Calculated properties

| formula | symmetry | case | functional | remark | result |
|---|---|---|---|---|---|
| Sr3La5Mn4Ta4O24 | P1 | - | r2SCAN meta-GGA | - | G 63 GPa; Young's modulus E 166 GPa |
| La2Bi9SnO2Se7 | Cm, No. 8 | (001) facet | RPBE | - | E_ads(H) from RPBE 0.11 eV; adsorption energy of OH calculated with the RPBE functional 0.05 eV; E_ads(H) − E_ads(OH) (RPBE) 0.06 eV |
| MgSeO3·3H2O | P2_13, No. 198 | - | r2SCAN meta-GGA | - | net magnetization 0.00 μ_B/atom |
| Rb7Er6IrS14 | R-3, No. 148 | - | r2SCAN meta-GGA | 4f moments left out | net magnetization 0.00 μ_B/atom |
| Ni5RuAl3Te | P4/nmm, No. 129 | - | r2SCAN meta-GGA | - | density 7.03 g cm⁻³; cohesive energy of the solid 4.72 eV/atom; electronic density of states at the Fermi level N(E_F) 0.467 per eV per atom |
| Ti3NbGaGe7 | Imm2, No. 44 | - | r2SCAN meta-GGA | - | enthalpy of formation -0.39 eV/atom |
| Ca2CuAlO4 | P4/mmm, No. 123 | - | r2SCAN meta-GGA | - | net magnetization 0.00 μ_B/atom |
| AuNb2S4 | R-3m, No. 166 | - | r2SCAN+rVV10 | - | atomic volume 18.9 Å³/atom |
| TiTaReAu | P4/nmm, No. 129 | (001) facet, sites: 2 | RPA, on RPBE's structures | - | E_ads^RPA(CO) -0.30 eV |
| BaSc2Se4 | Pmmn | - | r2SCAN meta-GGA | - | density 4.40 g cm⁻³; energy relative to competing phases 5 meV atom⁻¹; cohesive energy of the solid 5.01 eV/atom |
| LaLuI6 | R3 | - | r2SCAN+U ΔSCF, scaled to measurement | - | estimated position of the lowest-energy 4f–5d absorption of trivalent cerium 3.14 eV |
| tantalum nitride | P6_3/mmc, No. 194 | single copper impurity atom | r2SCAN meta-GGA | - | dissolution energy of copper 2.49 eV; heat of solution of copper at its solubility limit 2.49 eV; relaxation volume of the Cu solute -1.6 Å3; change in heat of solution ΔH_sol on going from the elemental reference to saturation 0.00 eV |
| MgCr5S8 | I-4m2, No. 119 | - | r2SCAN meta-GGA | - | atomic volume 18.4 Å³/atom |
| CuGaGeTe4 | I-4 | (100) surface, slab: large | the study of adsorption in HSE06+D4 (starting from r2SCAN+rVV10's structures) | - | HSE06-D4 adsorption energy of CO -0.84 eV |
| anhydrite (calcium sulfate) | Cmcm, No. 63 | - | G0W0@r2SCAN | - | calculated G₀W₀ gap 9.79 eV |
| Sr2BN2Cl | Pnma | - | r2SCAN+U, at the ground state's structure | - | estimated energy of the trivalent cerium 5d state below the bottom of the conduction band 0.55 eV |